Task: estimate the HSE03 result for a sheet of Sn<sub>2</sub>ZrSe<sub>3</sub>S<sub>3</sub> (remark: doubtful: it includes the strain energy of another functional's geometry).
Answer: ΔE<sub>mix</sub> vs. isostructural 2D ZrSn<sub>2</sub>S<sub>6</sub> and 2D ZrSn<sub>2</sub>Se<sub>6</sub> -5.488 meV per atom